DFT results

According to DFT (PBE), TaVO5 (I4mm) has a density of 4.293 g/cm³, a mean distance to the nearest neighbour of 1.810 Å, a lattice constant a of 5.124 Å, a lattice constant c of 9.190 Å and a mean distance from the V site to its 5 nearest neighbours of 1.803 Å.

At the PW91 level, CdZn5S3Se3 (Cm) (ε_biax = +1.5% in the (100) plane) shows a mean electron effective mass of 0.14 electron masses.

According to r2SCAN meta-GGA, BaBe3O4 (P-62c) has a volume of 10.8 Å³ per atom.

According to HSE06+SOC, trigonal Te (P3_121) (ε_biax = +2.4% in the (0001) plane) (remark: doubtful: the step to a band edge, which was taken from another method's bands, may not hold here) has a calculated band gap of 0.23 eV. In the lab, unstrained Te (P3121) shows a band gap of 0.33 eV (0 K).

According to r2SCAN meta-GGA, Sr3RhFeO6 (R-3c) has a net magnetic moment of 0.46 μB per atom.

At the DFT (PBE) level, TaMoN (R3m) shows a density of states within about 0.2 eV of the Fermi level of 0.619 states/eV per atom, a mean Fermi velocity of 3.851 10⁵ m/s, a shear modulus (Hill average) of 73.01 GPa, a Young's modulus (Hill average) of 201.6 GPa, an elastic constant C11 of 379.7 GPa and an elastic constant C12 of 218.6 GPa.

At the SevenNet-0 (machine-learned potential) level, Li2HfWO6 (R3) (+1.2% uniaxial strain along [0001]) shows a volume of 11.1 Å³ per atom.

At the DFT (PBE) level, Li2MnV3O8 (R3m) (uniaxial strain ∥ [0001]: -0.5%) shows a net magnetic moment of 0.57 μB per atom.

At the DFT (PBEsol) level, HfWN2 (P-6m2) shows a formation energy of -1.10 eV per atom.

At the LAK level, AuAg7InBi (Pm) shows a volume of 22.2 Å³ per atom.

According to DFT (PBEsol), KSr2AsI2 (P-6m2) has a formation energy of -1.46 eV per atom.

At the r2SCAN meta-GGA level, LiY2Al (Fm-3m) shows a volume of 24.4 Å³ per atom.

According to r2SCAN meta-GGA, BaCuO2 (Cmcm) has a density of states within about 0.2 eV of the Fermi level of 0.169 states/eV per atom.

According to r2SCAN meta-GGA, ordered Cr3Ga0.5Al0.5 (Pm-3) has a density of states within about 0.2 eV of the Fermi level of 0.658 states/eV per atom.

According to DFT (PBE), Na2ZnHfO4 (C2/m) (shear strain of +3.6% between the [010] and [100] directions) has an energy relative to the unstrained cell of 2.145 meV/atom and a shear stress of 1.554 GPa.

According to PET-OMAD-S (machine-learned potential), Ta3VO10 (Amm2) (ε_biax = -0.8% in the (001) plane) has an energy relative to the unstrained cell of 1.110 meV/atom and a mean in-plane stress, positive in tension of -1.366 GPa.

At the r2SCAN meta-GGA level, ordered Cd0.5Zn0.5O (Cmmm) shows a volume of 14.7 Å³ per atom.

According to DFT-LDA, ordered Ta0.5Nb0.5N (P-6) (uniaxial strain ∥ [0001]: +3%) has a calculated band gap of 0.00 eV.

According to DFT-LDA, CsCl-type RuSi (remark: doubtful) has a density of states within about 0.2 eV of the Fermi level of 0.133 states/eV per atom.

According to r2SCAN meta-GGA, HfMoS5 (Pmn2_1) (remark: doubtful: it includes the strain energy of another functional's geometry) has a formation energy of -0.74 eV per atom.

According to HSE06 hybrid DFT, Cs3AlF6 (Fm-3m) has a calculated band gap of 8.29 eV.

At the DFT (PBE) level, SrFeNO2 (P4/mmm) shows a formation energy of -1.20 eV per atom.

At the DFT (PBE) level, BaCo2As2 (I4/mmm) (ε_biax = +1.5% in the (001) plane) shows a density of states within about 0.2 eV of the Fermi level of 0.800 states/eV per atom, a spin polarisation near the Fermi level of 31.03 % and a largest spin moment on one atom of 0.379 μB.

At the DFT (PBEsol) level, MgSiO3 (Cm) (+1.5% biaxial strain in the (100) plane) shows a lattice constant a of 11.89 Å, a lattice constant b of 2.855 Å, a lattice constant c of 6.077 Å, a density of 3.365 g/cm³, a mean distance to the nearest neighbour of 1.750 Å and a shortest distance from Mg to its first shell of neighbours of 1.823 Å. Measurements on unstrained MgSiO3 (enstatite, Pbca) find a density of 3.21 g/cm³ (theoretical density).